First-principles data

Formula  Symmetry  Theory  Lattice parameter along the a axis [Å]  Unit-cell parameter c [Å]
CdZn3S3Se  R3m  DFT-PBEsol  7.854  9.574